Calculations on a lacunar spinel GaSe8V4(1 1 0) slab [F-43m] (Se-terminated, with Se and V beneath) with DFT-r2SCAN yield a work function of 5.3 eV.